We ran DFT (r2SCAN) on B on a lattice site (B(C)) in a sheet of C (+2% in-plane biaxial strain, 5.56% B doping) (remark: doubtful) and found that its work function Φ is 5.44 eV.

When a (001) film of TaB (about 8 Å thick, with Mo for the outermost Ta) is calculated with RPBE, the work function Φ is 3.93 eV.

We ran DFT-PBE on a rhombohedral C2 Ti1 W1(112̄0) slab [R3̄m] (slab thickness = 7.6 Å) and found that its work function Φ is 4.13 eV.

As measured, the (110) surface of Ta (Im-3m) has a work function of 4.8 eV (single crystal, (110) face, linear temperature fit extrapolated to 0 K, thermionic emission). We ran DFT-PBE on an alpha-Ta(110) slab (slab thickness = 7.0 Å) and found that its work function Φ is 4.78 eV.